a-InGaZnO$_4$ (6.9 OH/nm²), C atom (in C2H6AlO; bonded to 2 H, C and Al) of the adsorbed product of the step O-AlEt2* + H2O → O-AlEt(OH)* + C2H6 (earlier: AlEt3 monomer binds at O-H and loses Et as C2H6), adsorption density 0.86 nm⁻² | r2SCAN ΔSCF on r2SCAN+rVV10 geometries (remark: its lab check passed, but had no case like this; one small patch, and a learned potential made the glass; the surface is metastable, as it has a lower form; the product may have lower forms) | C 1s core-level binding energy (CLBE, from the surface's pre-adsorption vacuum level, aligned to one measured peak) 287.82 eV
clean AlN(10$\bar{1}$0) surface, C atom (in C2H5Zn; bonded to 2 H, C and Zn) of the adsorbed product of the step ZnEt2 → ZnEt* + Et*, adsorption density 1.08 nm⁻² | PBEsol ΔSCF on r2SCAN+rVV10 geometries (remark: its lab check passed, but had no case like this; the product may have lower forms) | C 1s core-level binding energy (CLBE, from the surface's pre-adsorption vacuum level, aligned to one measured peak) 289.33 eV
clean Ge(100)-p(2×2) with buckled dimers, C atom (in C2H5; bonded to 3 H and C) of reacted AlEt3 (split into C4H10Al (on Ge) and C2H5 (on Ge)), adsorption density 0.78 nm⁻² | HSE06 ΔSCF on r2SCAN+rVV10 geometries (remark: its lab check passed, but had no case like this; other products may be lower) | C 1s core-level binding energy (CLBE, from the surface's pre-adsorption vacuum level, aligned to one measured peak) 289.23 eV
bare β-Ga2O3(010), C atom (in CH3; bonded to 3 H, and to Ga of the surface) of reacted GaMe3 (split into C2H6Ga (on O) and CH3 (on Ga)), coverage 0.73 per nm² | PBEsol ΔSCF on r2SCAN+rVV10 geometries (remark: its lab check passed, but had no case like this; the surface is metastable, as it has a lower form; other products may be lower) | C 1s core-level binding energy (CLBE, from the surface's pre-adsorption vacuum level, aligned to one measured peak) 289.24 eV
bare anatase-phase TiO$_2$ (101) substrate, C atom (bonded to H and 2 C) of intact adsorbed hexafluoroacetylacetone (enol), adsorption density 0.86 nm⁻² | HSE06 ΔSCF on r2SCAN+rVV10 geometries (remark: its lab check passed, but had no case like this; at best metastable, as a reacted form is lower) | C 1s core-level binding energy (CLBE, from the surface's pre-adsorption vacuum level, aligned to one measured peak) 289.86 eV
clean GaN(10$\bar{1}$0) surface, C atom (in CH3; bonded to 3 H, and to Ga of the surface) of reacted SiHMe3 (split into C2H7Si (on N) and CH3 (on Ga)), adsorption density 1.01 nm⁻² | r2SCAN ΔSCF on r2SCAN+rVV10 geometries (remark: its lab check passed, but had no case like this; other products may be lower) | C 1s core-level binding energy (CLBE, from the surface's pre-adsorption vacuum level, aligned to one measured peak) 288.53 eV
bare Co(0001) surface, C atom (in C2H6Al; bonded to 3 H and Al; C-Al 2.02 Å) of the adsorbed product of the step AlHMe2 → AlMe2* + H*, adsorption density 1.19 nm⁻² | r2SCAN ΔSCF on r2SCAN+rVV10 geometries (remark: its lab check passed, but had no case like this; the product may have lower forms) | C 1s core-level binding energy (CLBE, Fermi-level reference, aligned to one measured peak) 283.04 eV
clean, symmetrically dimerized (2×1) diamond(100) surface, surface C atom (bonded to 3 C, and to O of the adsorbate; 0.1 Å above the adsorbate-free surface's top heavy atom) beside intact adsorbed MoO2Cl2, adsorption density 0.99 nm⁻² | PBEsol ΔSCF on r2SCAN+rVV10 geometries (remark: its lab check passed, but had no case like this; partly dissociated, with a bond stretched by over 18%) | C 1s core-level binding energy (CLBE, from the surface's pre-adsorption vacuum level, aligned to one measured peak) 292.18 eV | C 1s core-level shift with respect to the substrate line 1.11 eV
bare Ru(0001), C atom (bonded to 3 C and Hf) of intact adsorbed Hf(MeCp)2Me(OMe), coverage 0.63 per nm² | PBEsol ΔSCF on r2SCAN+rVV10 geometries (remark: its lab check passed, but had no case like this; partly dissociated, with a bond stretched by over 18%; at best metastable, as a reacted form is lower) | C 1s core-level binding energy (CLBE, Fermi-level reference, aligned to one measured peak) 284.86 eV
amorphous Ta2O5 with 4.7 OH per nm², C atom (in C4H10Al; bonded to 2 H, C and Al; one of 2 alike) of the adsorbed product of the step O-H* + AlEt3 → O-AlEt2* + C2H6, coverage 0.79 per nm² | HSE06 ΔSCF on r2SCAN+rVV10 geometries (remark: its lab check passed, but had no case like this; one small patch, and a learned potential made the glass; the surface is metastable, as it has a lower form; the product may have lower forms) | C 1s core-level binding energy (CLBE, from the surface's pre-adsorption vacuum level, aligned to one measured peak) 287.52 eV
α-cristobalite SiO2(101) with 4.9 F per nm², C atom (in C6H18N3Zr; bonded to 3 H and N; one of 6 alike) of reacted Zr(NMe2)4 (split into C6H18FN3Zr (with F from the slab, on O and Si) and C2H6N (on Si)), coverage 0.61 per nm² | HSE06 ΔSCF on r2SCAN+rVV10 geometries (remark: its lab check passed, but had no case like this; other products may be lower) | C 1s core-level binding energy (CLBE, from the surface's pre-adsorption vacuum level, aligned to one measured peak) 292.09 eV
ZrO$_2$($\bar{1}$11) (monoclinic, hydroxylated, bridging OH at 4.5 nm⁻²), C atom (in C6H17HfN2O; bonded to 3 H and C; one of 2 alike) of the adsorbed product of the step O-Hf(NEtMe)3* + H2O → O-Hf(NEtMe)2(OH)* + HNEtMe (earlier: Hf(NEtMe)4 binds at O-H and loses NEtMe as HNEtMe), adsorption density 0.75 nm⁻² | r2SCAN ΔSCF on r2SCAN+rVV10 geometries (remark: its lab check passed, but had no case like this; the product may have lower forms) | C 1s core-level binding energy (CLBE, from the surface's pre-adsorption vacuum level, aligned to one measured peak) 289.28 eV
bare Mo(110), C atom (in C10H9Ni; bonded to H, 2 C and Ni; one of 4 alike) of reacted NiCp2 (split into C10H9Ni (on Mo) and H (on Mo)), coverage 0.89 per nm² | r2SCAN ΔSCF on r2SCAN+rVV10 geometries (remark: its lab check passed, but had no case like this; other products may be lower) | C 1s core-level binding energy (CLBE, Fermi-level reference, aligned to one measured peak) 284.10 eV
structurally distorted (100)-oriented cubic TaN with a bare surface, C atom (bonded to N and 2 C; one of 2 alike) of intact adsorbed benzotriazole, adsorption density 0.65 nm⁻² | PBEsol ΔSCF on r2SCAN+rVV10 geometries (remark: its lab check passed, but had no case like this; the thin slab distorts; the surface is metastable, as it has a lower form; the slab is probably too thin, so it may be 0.4 eV off) | C 1s core-level binding energy (CLBE, Fermi-level reference, aligned to one measured peak) 285.82 eV
amorphous Al$_2$O$_3$ surface at a coverage of 7.2 F atoms per nm², C atom (bonded to 3 H and N; one of 4 alike) of intact adsorbed SiMe2(NMe2)2, adsorption density 0.90 nm⁻² | PBEsol ΔSCF on r2SCAN+rVV10 geometries (remark: its lab check passed, but had no case like this; one small patch, and a learned potential made the glass; the surface is metastable, as it has a lower form) | C 1s core-level binding energy (CLBE, from the surface's pre-adsorption vacuum level, aligned to one measured peak) 292.46 eV
clean TiN(100) surface, C atom (bonded to 3 H and N; one of 8 alike) of intact adsorbed Sn(NMe2)4, adsorption density 0.86 nm⁻² | PBEsol ΔSCF on r2SCAN+rVV10 geometries (remark: its lab check passed, but had no case like this; at best metastable, as a reacted form is lower; the hole is probably overscreened in this small cell) | C 1s core-level binding energy (CLBE, Fermi-level reference, aligned to one measured peak) 286.52 eV